Calculated properties

When a (001) surface slab of CaSi (roughly 8 Å in thickness, outermost Ca sites occupied by Sr) is calculated with WC, the near-Fermi-level density of states (DOS, window half-width ≈ 0.2 eV) is 0.482 states/eV per atom.

We ran vdW-DF-cx on orthorhombic HfZr₂CN₂ in Immm and found that its near-Fermi-level density of states (DOS, window half-width ≈ 0.2 eV) is 0.270 states/eV per atom.

When orthorhombic Pt₂GeSi in Pmn2₁ is calculated with DFT (PBE), the near-Fermi-level density of states (DOS, window half-width ≈ 0.2 eV) is 0.248 states/eV per atom.

We ran DFT (PBEsol) on a (111) surface slab of Ru (roughly 11 Å in thickness, outermost Ru sites occupied by Ir) and found that its near-Fermi-level density of states (DOS, window half-width ≈ 0.2 eV) is 1.114 states/eV per atom.